DFT results

Calculations on crystalline Ta₃Sc in contact with a-ZrO₂, interfacial oxygen 4.5 nm⁻² with r2SCAN (remark: a learned potential made the glass; this method failed its lab check) yield a gate electrode EWF of 3.627 eV.
Calculations on Fdd2 Ba3P4(010) on Fd-3m Ge(110) with r2SCAN+rVV10 with HSE06 band edges yield a hole barrier from Ba₃P₄ into Ge of -0.39 eV and an electron barrier from Ge into Ba₃P₄ of 0.01 eV.
Calculations on GaN(101̄0) covered by ReO₃ with r2SCAN yield an interface energy of -1.13 J m⁻².
Calculations on Pd2Si on BP(001) with r2SCAN with HSE06 band edges (remark: this method failed a lab check: a barrier's change between two contacts on one III–V crystal; this method failed a lab check: a barrier's change between two nitrides or other such compounds on Si or Ge) yield a Schottky barrier to the conduction band of 1.45 eV and a Schottky barrier to the valence band of 0.50 eV.
With r2SCAN+rVV10 with HSE06 band edges, we obtain for Nb(110) deposited on MoO₃(100) a Schottky barrier to the conduction band of 0.31 eV.
With r2SCAN+rVV10, we obtain for ZnSe(110) with a Mo₃Si(110) overlayer (remark: this method failed a lab check: work of separation) an ideal work of separation (W_sep) of 2.23 J m⁻².
Calculations on Sc₂O₂S(0001) with a RuO₂(100) overlayer with r2SCAN+rVV10 yield a smallest cross-interface atomic separation of 1.96 Å and a dipole potential step across the interface of 0.87 eV.
With r2SCAN with HSE06 band edges, we obtain for Ni in contact with a-HfO₂ (remark: a learned potential made the glass; doubtful) a Schottky barrier to the valence band of 3.657 eV.
With r2SCAN+rVV10, we obtain for Si₂N₂O(110) with a Hf(101̄0) overlayer a smallest cross-interface atomic separation of 2.13 Å and a dipole potential step across the interface of -0.24 eV.
With r2SCAN, we obtain for substitutional As on the Si site at the WSi₂(110)/Si(001) interface (0.56·10¹⁴ at./cm²) (remark: a nearly equal site gives another shift; the reference site may not be converged; an idealized interface; this method failed its lab check) a dopant segregation energy (interface minus Si bulk) of -0.68 eV and an impurity segregation energy (interface minus bulk WSi₂) of -1.46 eV.
Calculations on Al in place of Si at the interface of SiO2 on Si(001), abrupt model (0.42×10¹⁴ per cm²) with r2SCAN (remark: an idealized interface; this method failed its lab check) yield a dopant segregation energy (interface minus Si bulk) of -1.15 eV.
Calculations on O-terminated diamond(111) covered by ZrNi₂Ga with r2SCAN yield an interface energy of -5.26 J m⁻².
Calculations on Fm-3m BaTe(100) on R-3m ScAlCO(01-12) with r2SCAN+rVV10 yield an ideal work of separation (W_sep) of 0.59 J m⁻², a smallest cross-interface atomic separation of 2.68 Å and a dipole potential step across the interface of -0.42 eV.
With r2SCAN, we obtain for InAlP₂(001) covered by TiSi₂ an interface energy of 1.25 J m⁻².
With r2SCAN with HSE06 band edges, we obtain for c-BN(001) covered by LuSi (remark: this method failed its lab check) a Schottky barrier to the conduction band of 3.26 eV and a Schottky barrier to the valence band of 2.52 eV.
Calculations on InP(110) covered by LaH₂ with r2SCAN yield an interface energy of -0.77 J m⁻².
With r2SCAN, we obtain for 3C-SiC(110) covered by Nb₃Os an interface energy of 1.70 J m⁻².
Calculations on CuGaSe₂(110) with a cubic ZnS(110) overlayer with r2SCAN+rVV10 yield an ideal work of adhesion of 1.17 J m⁻², a min. cross-interface atomic distance of 2.25 Å and a potential energy step across the interfacial dipole layer of -0.09 eV.
Experimentally, the interface of InP with InAs has a conduction band offset of 0.5 eV (InP's edge is the higher). With r2SCAN+rVV10 with dielectric-dependent hybrid r2SCAN band edges, we obtain for InP(100) covered by InAs(100), coincidence cell 2 (remark: this method missed its lab check) an electron barrier from InP into InAs of -0.82 eV.
Calculations on Ag₂MoO₄(111) with a TiSi(001) overlayer with r2SCAN+rVV10 (remark: this method failed a lab check: work of separation) yield an ideal work of separation (W_sep) of 2.13 J m⁻².
Calculations on an a-In₀.₈Nb₀.₂O₁.₇/4H-SiC gate stack with dielectric-dependent PBE0 (remark: a learned potential made the glass) yield a calculated insulator band gap of 3.501 eV.
With r2SCAN+rVV10 with HSE06 band edges, we obtain for Co₂Si(100) on an AgYTe₂(001) substrate (remark: this method failed a lab check: a barrier's change between two metals on one substrate) a Schottky barrier to the conduction band of 0.66 eV and a Schottky barrier to the valence band of 0.78 eV.
With r2SCAN+rVV10 with HSE06 band edges, we obtain for WSi₂(110) on a BaCu₂S₂(001) substrate (remark: this method failed a lab check: a barrier's change between two metals on one substrate) a Schottky barrier to the conduction band of 1.38 eV and a Schottky barrier to the valence band of 0.65 eV.
Calculations on a bilayer with SnS₂ on top of SnSe with r2SCAN+rVV10 with HSE06 band edges (remark: unreliable, as it has next to no gap) yield an electron barrier from SnSe into SnS₂ of -1.079 eV.